Hg4ZnSe5 (space group R3m) by DFT (PBEsol) => Voigt–Reuss–Hill shear modulus 15.55 GPa, E_VRH 42.49 GPa, elastic tensor component C11 76.30 GPa, elastic tensor component C12 40.91 GPa, elastic tensor component C13 38.56 GPa, elastic tensor component C33 89.12 GPa